{"formula": "TiNi2Ga5", "sg": "I4/mmm", "xc": "r2SCAN", "average imaginary part of the interband relative permittivity (800–2500 nm)": 33}